Simulation summary

1. twofold-coordinated N with a dangling bond (bonded to two Si) near Si3N4/GaN interfaces on polar GaN faces, 2.4 Å into the amorphous Si3N4 from interface 2, the N face, (000-1), of GaN against Si3N4, total charge 0, reaction: N• + H2 → N-H + H: LC-ωPBE (remark: one path at one site in one model; the released atom ends up bonded, not free; not checked against measurements) energy of the initial state relative to the neutral dangling bond alone and H2 in the gas 0.35 eV, energy of the transition state relative to the neutral dangling bond alone and H2 in the gas 1.38 eV, reaction energy from separated reactants to separated products 0.16 eV
2. SiO2 on Si(110), Si dangling bond (backed by three Si, a centre of the Pb family) near the interface, 0.8 Å into the Si from interface 2, total charge 0, reaction: Si• + H2 → Si-H + H: HISS (remark: one path at one site in one model; the released atom ends up bonded, not free; the same calculation in HSE06 missed its lab check) energy of the initial state relative to the neutral dangling bond alone and H2 in the gas 0.20 eV, energy of the transition state relative to the neutral dangling bond alone and H2 in the gas 1.38 eV, energy of the final state relative to the neutral dangling bond alone and H2 in the gas 0.94 eV, reaction energy from separated reactants to separated products 1.15 eV